[r²SCAN] monoclinic NaLiCa2Lu2Si2O8F4(010) slab (space group No. 4) (remark: may be polar): surface formation energy = 0.98 J m⁻²
[r²SCAN] tetragonal CaAgN (space group No. 139): enthalpy of formation = -0.47 eV/atom
[r²SCAN] TiW7Si13N28 (space group R3), neutral N vacancy, N-rich: E_f = 3.11 eV
[r2SCAN+rVV10] monoclinic NaBiS2 (space group No. 12): enthalpy of formation = -0.88 eV/atom
[r2SCAN+rVV10] trigonal Ta2CSeS (space group No. 150): enthalpy of formation = -1.00 eV/atom
[DD-r2SCANH with spin-orbit coupling] monoclinic Pb2CdS3 (space group No. 12): bandgap difference (lowest direct − fundamental, DD-r2SCANH) = 0.33 eV
[r²SCAN] monoclinic K7Cu6Au22 (space group No. 12): atomic volume = 21.1 A^3/atom
[r2SCAN+D4] monoclinic H4Si3O4 (space group No. 4): magnetic moment = 0.00 Bohr magnetons per atom
[r2SCAN+rVV10] triclinic Hg4Cd30Te (space group No. 1): enthalpy of formation = -0.01 eV/atom
[r²SCAN] keatite (SiO2) (space group P43212): magnetic moment = 0.00 Bohr magnetons per atom
[r2SCAN+rVV10] triclinic YB3O6 (space group No. 2): atomic volume = 10.1 A^3/atom
[the study of doping limits (r2SCAN, against HSE06's band edges)] pyrite-type MgTe2 (space group No. 205): Fermi-level limit for hole doping, measured upward from the top of the valence band = 0.00 eV, depth of the n-type pinning level below the bottom of the conduction band = 0.51 eV
[r²SCAN] orthorhombic BaIrGa4 (space group No. 51): atomic volume = 21.2 A^3/atom
[r²SCAN] Hf3AsN3 (space group P42/mnm): magnetic moment = 0.00 Bohr magnetons per atom
[G0W0 with spin-orbit coupling] monoclinic CdZnAlAsSe2 (space group No. 3): calculated bandgap = 2.02 eV
[r2SCAN+rVV10] UO2(ClO4)2 (space group P-1): atomic volume = 14.0 A^3/atom
[r²SCAN] CoTi2Ta3O12 (space group Cmmm): D_calc = 7.36 g cm⁻³, E_hull (compound itself excluded from the hull) = 61 meV atom⁻¹, crystal binding energy relative to isolated atoms = 6.93 eV/atom, D(E_F) = 0.33 per eV per atom
[r²SCAN] trigonal Ta4Ag3Al4C2 (space group No. 164): bulk modulus B_0 = 153 GPa
[LDA] monoclinic Tb2Br3 (space group No. 12), compare: elements (remark: 4f levels left out): LDA equilibrium volume = 27.44 A^3/atom, E_f (LDA) = -1.547 eV/atom
[r2SCAN+rVV10] Pb5Bi21MnThTe20Se4S4 (space group Cm): atomic volume = 32.9 A^3/atom
[r²SCAN] rhombohedral Ca2AlSbO6(01-15) slab (space group No. 148) (remark: may be polar): surface formation energy = 1.51 J m⁻²
[r²SCAN] hexagonal HgPt4Te3 (space group No. 194): bulk modulus B_0 = 36 GPa
[r2SCAN+rVV10] trigonal Ca5SnS6(0001) slab (space group No. 164), alternative termination (remark: may be polar): surface formation energy = 2.04 J m⁻²
[r2SCAN+rVV10] monoclinic RhAsSe (space group No. 4), neutral V_Se center, in the selenium-rich limit: E_f = 3.69 eV
[r2SCAN+rVV10] Pt3Bi4Te2 (space group P31m): modulus of rigidity = 20 GPa, E = 54 GPa
[r²SCAN] orthorhombic WFeAl2Si2 (space group No. 51): modulus of rigidity = 133 GPa, E = 322 GPa
[r²SCAN] orthorhombic Zn16In2O19 (space group No. 71): ionisation energy of a hydrogen-like donor = 6.2 meV, effective donor Bohr radius a_D = 44.8 angstrom, static permittivity ε_s in the screened Coulomb potential of a point charge = 28.1
[r²SCAN] tetragonal Lu3Mg2GaHf2O12 (space group No. 142): atomic volume = 12.2 A^3/atom
[r2SCAN+rVV10] rhombohedral MgCdTeSe (space group No. 160): D_calc = 4.69 g cm⁻³, E_hull (compound itself excluded from the hull) = 72 meV atom⁻¹, crystal binding energy relative to isolated atoms = 3.01 eV/atom
[r²SCAN] AlP (space group P2/m): bulk modulus B_0 = 89 GPa [experiment: AlP (F-43m): bulk modulus 95 GPa]
[r²SCAN] monoclinic ScHf3TiMoN6 (space group No. 5): D_calc = 10.17 g cm⁻³, E_hull (compound itself excluded from the hull) = 56 meV atom⁻¹, crystal binding energy relative to isolated atoms = 6.91 eV/atom, D(E_F) = 0.19 per eV per atom
[r²SCAN] tetragonal ScNb2Tc2(110) slab (space group No. 139): work function = 4.38 eV